{"compound": "CoLuNi3P2", "space_group": "Pmn21, no. 31", "system": "wavelength: 633, thickness: 10", "method": "r²SCAN, from the optical spectrum", "Drude plasma frequency [eV]": 1.75}